DFT results

## hexagonal GaN, W interstitial, overall spin moment 1 μB when the defect charge is +3, 2 μB when it is +2, metastable arrangement when it is +2
DFT (r2SCAN) results
ΔQ (+3/+2): 3.71 amu^½ Å
largest atom displacement on changing charge state, +3/+2: 0.21 Å

## alpha-Al2O3 in R-3c, interstitial Ir, net spin 0 μB at charge +1 and 1 μB at charge 0
hybrid DFT (HSE06) results
remark: one charge is never the lowest (negative U)
ΔQ (+1/0): 4.79 amu^½ Å
largest atom displacement on changing charge state, +1/0: 0.30 Å

## interstitial H near the interface of nitrided SiO2 on 4H-SiC(11-20), on the a-SiO2 side, 1.5 Å from interface 2, bonds: 1 N at charge +1, 1 Si at charge -1
hybrid DFT (HSE06) results
remark: one site in one model; its depth differs with its charge; this method missed its lab check; includes rebonding
ΔQ (+1/-1): 8.5 amu^½ Å

## diamond cubic Si in #227, substitutional N atom, total spin moment of 0 μB in the +1 charge state and 1 μB in the 0 charge state
DD-r2SCAN results
ΔQ (+1/0): 4.74 amu^½ Å
largest atom displacement on changing charge state, +1/0: 0.59 Å